PBEsol gives FeIr6Pt in P4/mmm a DOS near EF (about ±0.4 eV) of 1.165 states/eV per atom, a spin polarization ratio near the Fermi energy of 14.37 % and a largest on-site spin moment of 2.063 μ_B.
r2SCAN predicts that Mg4Pd5Bi4 in No. 160 has a DOS near EF (about ±0.4 eV) of 0.341 states/eV per atom.
r2SCAN gives a neutral Sn-on-Sb antisite in Cu4SnSb in No. 216 (24-site supercell) a DOS near EF (about ±0.4 eV) of 0.307 states/eV per atom.
OFR2 gives Hf3ZrS5Te3 in P3m1 a DOS near EF (about ±0.4 eV) of 0.225 states/eV per atom.
r2SCAN gives Hf2Fe3Sn in No. 194 a DOS near EF (about ±0.4 eV) of 0.572 states/eV per atom, a spin polarization ratio near the Fermi energy of -7.66 % and a largest on-site spin moment of 2.365 μ_B.
vdW-DF-cx predicts that Mg3Ag2Ga4Al2 in No. 164 has a DOS near EF (about ±0.4 eV) of 0.277 states/eV per atom.
LDA gives Ti8N4O in No. 115 a DOS near EF (about ±0.4 eV) of 0.613 states/eV per atom.
r2SCAN+rVV10 predicts that substitutional Zn on the Ni site (site 1 of 3) in Fe4PtNi3 in No. 123 (substitution level 1/12) has a DOS near EF (about ±0.4 eV) of 0.614 states/eV per atom, a spin polarization ratio near the Fermi energy of -54.50 %, a net spin magnetic moment per cell of 55.44 μ_B and a largest on-site spin moment of 3.020 μ_B.
TPSS gives substitutional Sr on the K site in K2ScRuO6 in No. 225 (substitution level 1/8) a DOS near EF (about ±0.4 eV) of 0.448 states/eV per atom.
AM05 predicts that substitutional La on the Ca site in Ca2Ni4InSb3 in No. 21 (substitution level 1/6) has a DOS near EF (about ±0.4 eV) of 0.582 states/eV per atom.
HSE06 gives a neutral Rh-on-Ce antisite in Ce4Rh12Si in Im-3m (34-atom cell) a DOS near EF (about ±0.4 eV) of 0.669 states/eV per atom.
r2SCAN predicts that CaGe3 in No. 139 (remark: doubtful) has a DOS near EF (about ±0.4 eV) of 0.386 states/eV per atom.
r2SCAN+SOC gives Nb4AlC3 MAX phase a DOS near EF (about ±0.4 eV) of 0.308 states/eV per atom.
r2SCAN+SOC predicts that a neutral Sn vacancy in MgAgSn in No. 139 (30-site supercell) has a DOS near EF (about ±0.4 eV) of 0.350 states/eV per atom.
LDA predicts that Mg2NiCu3 in No. 166 has a DOS near EF (about ±0.4 eV) of 0.392 states/eV per atom.
r2SCAN+SOC gives substitutional Nb on the Te site (site 2 of 2) in weberite-type Ag2Te2O7 (substitution level 1/8) a DOS near EF (about ±0.4 eV) of 0.337 states/eV per atom.
PBEsol predicts that a neutral W-on-Ta antisite (next to 8 Ta) in Ta7W5 in No. 65 (24-site supercell) has a DOS near EF (about ±0.4 eV) of 0.761 states/eV per atom.
optB86b-vdW gives a neutral Sb-on-Ca antisite in CaScSb in No. 139 (30-site supercell) a DOS near EF (about ±0.4 eV) of 0.886 states/eV per atom.
rev-vdW-DF2 gives a neutral Ge-on-Si antisite in LaIrGe2Si in No. 107 (25-site supercell) a DOS near EF (about ±0.4 eV) of 0.312 states/eV per atom.
r2SCAN predicts that a neutral Sr vacancy in Sr2Ru3O8 in No. 12 (26-site supercell) (remark: doubtful) has a DOS near EF (about ±0.4 eV) of 0.346 states/eV per atom, a spin polarization ratio near the Fermi energy of -23.72 %, a net spin magnetic moment per cell of 8.415 μ_B and a largest on-site spin moment of 1.435 μ_B.
r2SCAN predicts that a neutral Pt vacancy (next to 4 Ga and 8 Pt) in TiPt6Ga in No. 123 (32-site supercell) has a DOS near EF (about ±0.4 eV) of 0.469 states/eV per atom.
PBEsol gives a neutral Si vacancy (next to 4 Fe) in Sr4Fe3IrSi4 in No. 115 (24-site supercell) a DOS near EF (about ±0.4 eV) of 0.859 states/eV per atom, a spin polarization ratio near the Fermi energy of -11.78 % and a largest on-site spin moment of 1.436 μ_B.
PBEsol gives substitutional Al on the Pt site in Rh2Pt in No. 164 (substitution level 1/9) a DOS near EF (about ±0.4 eV) of 1.339 states/eV per atom.
BEEF-vdW predicts that substitutional Cl on the O site (site 1 of 2) in paramelaconite (Cu4O3) (substitution level 1/12) has a DOS near EF (about ±0.4 eV) of 0.461 states/eV per atom, a spin polarization ratio near the Fermi energy of -5.01 %, a net spin magnetic moment per cell of 3.579 μ_B and a largest on-site spin moment of 0.278 μ_B.